First-principles data

[HSEsol] strontium aluminum tantalate (Sr2AlTaO6) (C2/m), uniaxially strained by +1.5% along [010]: calculated bandgap = 5.03 eV
[PBEsol] ordered Hg0.75Zn0.25 (Fm-3m): near-Fermi-level density of states (DOS, window half-width ≈ 0.2 eV) = 0.290 states/eV per atom, total-energy difference E − E_Pm-3m = 11.52 meV per atom
[PBE] CuCo (P-6m2), uniaxially strained by -1.6% along [11-20]: calculated bandgap = 0.00 eV
[PET-MAD-S 1.6 (machine-learned potential)] Bi2Sr2O4BrCl (Amm2), biaxially strained by -0.75% in the (001) plane: average volume per atom = 20.6 Å³ per atom
[r²SCAN] Au2InSb3 (Imm2): average volume per atom = 28.0 Å³ per atom
[AM05] MgCoAu (Amm2), at 5 GPa: magnetic moment = 0.46 μB/atom
[PBE] AlGa2In3N6 (Cm), uniaxially strained by -1% along [001]: effective mass of electrons = 0.09 m_e
[PBEsol] CdCrSe2 (R3m), +2% uniaxial strain along [11-20]: unit-cell edge length a = 4.144 Å, unit-cell edge length c = 20.42 Å, mass per unit volume = 5.212 g/cm3, average nearest-neighbor distance ⟨dNN⟩ = 2.517 Å, shortest bond length from Cd to its first coordination sphere = 2.616 Å, longest Cd–neighbour distance in the first coordination sphere = 2.645 Å
[PBE] ordered Cd0.5Zn0.5O (P3m1), biaxially strained by +0.5% in the (0001) plane: unit-cell edge length a = 3.460 Å, unit-cell edge length c = 5.676 Å, mass per unit volume = 5.920 g/cm3, average nearest-neighbor distance ⟨dNN⟩ = 2.053 Å, shortest bond length from O to its first coordination sphere = 1.971 Å, longest O–neighbour distance in the first coordination sphere = 2.237 Å
[LDA] Cr2Cu6O8BrCl (P4mm): formation energy = -1.15 eV per atom
[PBE] MoReS2Se2 (P-6m2), -0.5% biaxial strain in the (0001) plane: near-Fermi-level density of states (DOS, window half-width ≈ 0.2 eV) = 0.441 states/eV per atom
[PET-MAD-S 1.6 (machine-learned potential)] ordered TiSi0.75Ge0.25 (P2/m): average volume per atom = 14.9 Å³ per atom
[HSE06] MnGaTe2I (P2/m): magnetic moment = 0.00 μB/atom
[AM05] Cd4SSe3 (Cm), +3% uniaxial strain along [010]: calculated bandgap = 0.63 eV
[GW (G0W0@LDA)] AuSbF4 (Cmmm): calculated bandgap = 2.42 eV
[SevenNet-0 (machine-learned potential)] SnHfCa2O6 (Fm-3m): average volume per atom = 13.6 Å³ per atom
[vdW-DF-cx] KNaAl2Te4 (I422), +1.5% uniaxial strain along [001]: average volume per atom = 30.6 Å³ per atom
[EAM (force field)] metallic lead (Pb) (Fm-3m): Hill-averaged shear modulus GH = 8.52 GPa, Young's modulus E in the Hill approximation = 24.02 GPa, C11 = 49.52 GPa, C12 = 42.32 GPa, C44 = 14.96 GPa; vs experiment: shear modulus = 5.4 GPa (polycrystal, rolled), Young's modulus = 16 GPa (thin rod), C11 = 47.6 GPa (single crystal, 298 K), C12 = 42.3 GPa (single crystal), C44 = 14 GPa (single crystal, 298 K)
[PBE] ordered W0.75Mo0.25O3 (Amm2), uniaxially strained by -1.2% along [010]: average volume per atom = 14.3 Å³ per atom
[MACE-MPA-0+D3(BJ) (machine-learned potential)] HfAl2SrO6 (I-42m): average volume per atom = 10.2 Å³ per atom
[PBEsol] ZnCdMgSe3 (P3m1): mass per unit volume = 5.967 g/cm3, average nearest-neighbor distance ⟨dNN⟩ = 2.703 Å, unit-cell edge length a = 3.857 Å, unit-cell edge length c = 9.483 Å, average distance from the Se site to its 6 nearest neighbors = 2.732 Å
[r²SCAN] SiGe3 (P3m1): average volume per atom = 22.0 Å³ per atom
[AM05] MoSiC2 (P-4m2): formation energy = 0.44 eV per atom
[PBEsol] BaSr2TiCrO8 (R3m) (remark: doubtful): mh* (harmonic average over directions) = 3.545 m_e
[LDA+SOC] Pb3SSeTe (P3m1) (remark: doubtful: it includes the strain energy of another functional's geometry): formation energy = -0.44 eV per atom
[rev-vdW-DF2] GaB5N3P3 (P3m1), at 3 GPa: near-Fermi-level density of states (DOS, window half-width ≈ 0.4 eV) = 0.101 states/eV per atom
[r2SCAN+rVV10] NbBiPb2O6 (Pmm2): longest Pb–neighbour distance in the first coordination sphere = 2.807 Å
[PET-MAD-S 1.6 (machine-learned potential)] Zn2MgSeTe2 (P3m1): Hill-averaged shear modulus GH = 21.39 GPa, Young's modulus E in the Hill approximation = 55.28 GPa, C11 = 75.27 GPa, C12 = 28.51 GPa, C13 = 25.87 GPa, C33 = 89.03 GPa
[optB88-vdW] TiWS3Se (P3m1): near-Fermi-level density of states (DOS, window half-width ≈ 0.2 eV) = 0.283 states/eV per atom
[RPBE] Ga2InAs3 (P3m1): formation energy = -0.29 eV per atom
[r²SCAN] Ni5Fe2 (R-3m), biaxially strained by +1.5% in the (11-20) plane: near-Fermi-level density of states (DOS, window half-width ≈ 0.2 eV) = 0.922 states/eV per atom, spin polarisation near the Fermi level = -69.90 %, maximum site-projected spin moment = 2.810 Bohr magnetons
[r²SCAN] KLiSnN2 (P-4m2): effective mass of electrons = 0.22 m_e